Simulation summary

trigonal PdIn2Se4 (P-3m1) was studied in r2SCAN+rVV10, where its volume equals 26 Å³ per atom.
Pb2F3 (P4/mmm) was studied in r2SCAN+rVV10, where its volume equals 18 Å³ per atom.
Within DFT (r2SCAN), triclinic BaSc2Sn3 (P-1) is found to have a volume of 30 Å³ per atom.
triclinic Sn2Ge (P-1) was studied in DFT (r2SCAN), where its volume equals 31 Å³ per atom.
Within DFT (r2SCAN), orthorhombic Pt2InGe (Pmn21) is found to have a volume of 18 Å³ per atom.
Within DFT (r2SCAN), trigonal Sn3Ge2 (P-3) is found to have a volume of 30 Å³ per atom.
Within DFT (r2SCAN), L21 Mn2TiSi is found to have a volume of 12 Å³ per atom.
Within DFT (r2SCAN), rhombohedral CaIr3 (R-3m) is found to have a volume of 18 Å³ per atom.
Within r2SCAN+rVV10, trigonal Cu2NiWS5 (P-3m1) is found to have a volume of 16 Å³ per atom.
Within DFT (r2SCAN), monoclinic Sr2LaScO5 (P21) is found to have a volume of 16 Å³ per atom.
MgNiZrO4 (P1) was studied in r2SCAN+U, where its volume equals 11 Å³ per atom.
Within r2SCAN+U, monoclinic KNiO2 (C2/m) is found to have a volume of 12 Å³ per atom.
triclinic Zn4CO (P1) was studied in DFT (r2SCAN), where its volume equals 13 Å³ per atom.
rhombohedral RhNbF8 (R-3m) was studied in r2SCAN+rVV10, where its volume equals 12 Å³ per atom.
orthorhombic TiSnSe3 (Pnma) was studied in rev-vdW-DF2, where its volume equals 24 Å³ per atom.
Zr(CO3)2 (P21/c) was studied in r2SCAN+rVV10, where its volume equals 12 Å³ per atom.
monoclinic Sb4Po4SeS (P2/m) was studied in r2SCAN+D4, where its volume equals 32 Å³ per atom.
orthorhombic GaGeCO6 (Cmce) was studied in r2SCAN+rVV10, where its volume equals 12 Å³ per atom.
Ti7Ge (P-6m2) was studied in DFT (r2SCAN), where its volume equals 17 Å³ per atom.
monoclinic Li4Cd2InVS8 (P2) was studied in DFT (r2SCAN), where its volume equals 22 Å³ per atom.
orthorhombic ZnGa(CN2)N (P2221) was studied in r2SCAN+rVV10, where its volume equals 12 Å³ per atom.
Hf3MoN6 (P21/m) was studied in DFT (r2SCAN), where its volume equals 13 Å³ per atom.
cubic Mg2CoO4 (Fd-3m) was studied in r2SCAN+U, where its volume equals 10 Å³ per atom.
Within r2SCAN+rVV10, Sr2MoO5 (P212121) is found to have a volume of 15 Å³ per atom.